r2SCAN predicts that Ru segregated to the Σ11 (113)[1$\bar{1}$0] symmetric tilt GB in face-centred cubic Cu (solute concentration per unit boundary area: 1.18 nm⁻²) (remark: this method missed its lab check; the solute's site lies off the boundary plane) has a segregation energy at the most stable site, relative to the most stable site in bulk Cu (negative = bound) of 0.00 eV.